First-principles data

According to r2SCAN-D4/SMD//B3LYP-D4, the aqueous cleavage of the In-O bond of InF2(H2O)-OIn(OH)2(H2O) (a cluster model of In2O3) by HF2⁻ (3 further explicit waters, etchant at 1 mol/L, a path on which the metal first binds the new group) (remark: this method missed its lab check; includes the metal's uptake of water; the metal may hold too few waters; forms with a further bridge, which can be much lower, were left out) has a ΔG<sub>TS4</sub> relative to the sum of the isolated reactants (In-O scission, T = 25 °C) of -69.0 kJ/mol and a Gibbs energy ΔG of the post-reactive complex relative to the reactants at infinite separation (25 °C) of -89.2 kJ/mol.

According to RPBE on rescaled r2SCAN geometries, a freestanding nanowire (growth direction [0001], diameter 0.61 nm) of Cu<sub>2</sub>Al<sub>3</sub> in P-3m1 (10 atoms per repeat, as Al6Cu4) (remark: not checked against measurements; partly reconstructed from the ideal cut) has an E − E<sub>bulk</sub> per atom at 0 K of 0.716 eV/atom and an energy relative to bulk, normalised to the nominal surface area (T = 0 K) of 1.16 J/m^2.

At the rev-vdW-DF2 level, a cluster of 2 antimony atoms on a (0001)-oriented 4H-SiC substrate passivated with one H per uppermost Si atom (unreacted with the surface) (remark: the same calculation in r2SCAN+rVV10 missed its lab check) shows an energy of the heaped or upright form relative to the flat-lying form of 0.03 eV.

According to HSE, the Ti–Na complex (Ti<sub>Mg</sub>–Na<sub>Mg</sub>) in MgO (in its lowest form at each charge) (remark: not checked against measurements) has a (0/+) CTL above the VBM of 3.50 eV, a pressure coefficient of ε(+1/0) − E<sub>V</sub> of 3 meV/GPa and a pressure coefficient of the (+1/0) transition level relative to the conduction band, as depth below the CBM of 61 meV/GPa.